We ran r2SCAN meta-GGA on orthorhombic nickel platinum silicide NiPtSi2 in Pmc21, orthorhombic and found that its V/N is 13.5 Å³ per atom.
We ran r2SCAN+rVV10 on orthorhombic tantalum mercury selenide Ta4HgSe in Pmma, orthorhombic and found that its V/N is 18.7 Å³ per atom.
When monoclinic lead cadmium bromide PbCdBr4 in P2/c, monoclinic is calculated with r2SCAN+rVV10, the V/N is 32.1 Å³ per atom.
We ran r2SCAN+rVV10 on monoclinic aluminum telluride Al2Te3 in Cc, monoclinic and found that its V/N is 31.7 Å³ per atom.
When BaLaAlO4 in P212121 is calculated with r2SCAN meta-GGA, the V/N is 14.9 Å³ per atom.
We ran r2SCAN meta-GGA on hexagonal BrC8Ga7Ti16 in P-6m2, hexagonal and found that its V/N is 13.7 Å³ per atom.
When Ti4Ge7TcF32 in Pm is calculated with r2SCAN+U+rVV10, the V/N is 14.4 Å³ per atom.
When rhombohedral barium vanadium oxide Ba7V4O17 in R-3m, rhombohedral is calculated with HSE06 hybrid DFT, the V/N is 18.2 Å³ per atom.